DFT results

According to r²SCAN, tetragonal CaPtAl6 (P4/mmm) has a V/N of 19.3 Å³/atom.
At the r²SCAN+U level, the (100) surface of triclinic BiNiO(AsO4) (P-1) shows a specific surface energy of 0.53 J m⁻².
At the r²SCAN level, hexagonal Zn2InGaO5 (P6_3/mmc) shows a r2SCAN phonon thermal conductivity in the a direction at room temperature from Boltzmann transport theory of 27.35 W/m-K, a r2SCAN lattice thermal conductivity κ_L in the b direction at room temperature from the phonon Boltzmann equation of 27.35 W/m-K, a c-axis lattice thermal conductivity at room temperature from the Boltzmann transport equation with r2SCAN of 15.14 W/m-K, a MFP below which phonons contribute 50% of κ_lat at room temperature (r²SCAN, BTE) of 116.1 nm, an average lattice thermal conductivity κ_L at room temperature without isotope scattering (Boltzmann transport equation, r2SCAN) of 24.10 W/m-K and a four-phonon scattering fraction for heat-carrying modes at room temperature from the Boltzmann transport equation with r2SCAN of 6.6 %.
According to PBEsol, with independent particles, orthorhombic La7Sn3N2 (Cmmm) (gap: HSE06) has a thickness for OD 3 at 193 nm of 61 nm, a film n at 193 nm of 0.97 and an Im(ñ) of the film at 193 nm of 1.84.
At the r²SCAN+U+rVV10 level, the cubic CaCu3Fe2Sb2O12(100) surface (Pn-3) (remark: may be polar) shows a specific surface energy of 1.63 J m⁻².
According to a calculation of effective masses (r²SCAN on HSE06's structure, without spin-orbit coupling), rhombohedral BaSrNBr (R3m) (remark: or more) has a m_h* along the heaviest direction of 50 m₀.
According to r²SCAN, tetragonal LuIn2Sn (P4/mmm) has a compression modulus of 63 GPa.
According to r²SCAN, the tetragonal Fe5SiB2(110) surface (I4/mcm) has a specific surface energy of 2.43 J m⁻².
According to r²SCAN+D4, the rhombohedral Sb4Te3Se3(10-17) surface (R3m) has a specific surface energy of 0.37 J m⁻².
According to HSE06, Bi2TiO5 (Cmc21) has a clamped-ion dielectric permittivity ε(∞) of 4.61, a lowest Γ-point optical vibrational wavenumber of 52 cm^-1 and a top of the phonon spectrum at Γ with the LO–TO correction applied of 918 cm^-1.
At the r²SCAN level, Er2NiS (R-3m) (remark: 4f moments left out) shows a magnetic moment per atom of 0.00 μ_B/atom.
According to r²SCAN, the (10-2) surface of ZrFe3Ge2 (P21/m) has a specific surface energy of 1.53 J m⁻².
At the PBEsol level, Sc2Rh3Ge5 (C2/c) shows a magnetic moment per atom of 0.00 μ_B/atom.
At the r²SCAN level, wolframite-type InNbO4 shows a r2SCAN phonon thermal conductivity in the a direction at room temperature from Boltzmann transport theory of 10.19 W/m-K, a r2SCAN lattice thermal conductivity κ_L in the b direction at room temperature from the phonon Boltzmann equation of 6.86 W/m-K, a c-axis lattice thermal conductivity at room temperature from the Boltzmann transport equation with r2SCAN of 12.27 W/m-K, a MFP below which phonons contribute 50% of κ_lat at room temperature (r²SCAN, BTE) of 38.0 nm, an average lattice thermal conductivity κ_L at room temperature without isotope scattering (Boltzmann transport equation, r2SCAN) of 9.78 W/m-K and a four-phonon scattering fraction for heat-carrying modes at room temperature from the Boltzmann transport equation with r2SCAN of 4.0 %.
At the Boltzmann equation in r²SCAN level, orthorhombic ZrSnO4 (Cmmm) shows an off-diagonal share of the lattice thermal conductivity at room temperature from r2SCAN Boltzmann transport of 1.23 %, a κ_L,max/κ_L,min at room temperature (r2SCAN, BTE) of 1.62, a smallest principal value of the lattice thermal conductivity tensor at room temperature from the Boltzmann transport equation with r²SCAN of 24.23 W/m-K, an average frequency-normalised phonon linewidth at room temperature (Boltzmann transport, r2SCAN) of 1.28 % and a directionally averaged lattice contribution to the thermal conductivity at room temperature (DFT, r2SCAN) of 29.8 W/m-K.
At the r²SCAN level, MgZr3 (Pm-3n) shows a modulus of rigidity of 30 GPa and an elastic modulus of 81 GPa.